At the r2SCAN-D4//ωB97X-D3(BJ) level, the gas-phase reaction e + SnHCl<sub>2</sub> → SnHCl + Cl⁺ + 2e (remark: not checked against measurements) shows a thermochemical threshold E<sub>th</sub>(0 K) of 15.67 eV.

According to r2SCAN+rVV10, SiMeCl3 adsorbed on bare Si(100), with buckled dimers (p(2×2)) (molecular adsorbate, areal density 0.85 nm⁻²) (remark: at best metastable, as a reacted form is lower in r2SCAN+rVV10) has an E<sub>def</sub>(surface) of 0.01 eV, a deformation energy of the adsorbate of 0.01 eV, an interaction energy of the deformed adsorbate and surface of -0.50 eV and an E<sub>ads</sub>,nl (nonlocal dispersion part of the adsorption energy) of -0.31 eV.